Calculated properties

compound; symmetry; method; highest long-lived on-site d-electron moment in the paramagnetic (PM) phase [Bohr magnetons]; instantaneous d-shell moment (maximum over sites) [Bohr magnetons]; QP mass enhancement
SnMoS4; P2/m; PBEsol+DMFT; 0.441; 1.869; 1.254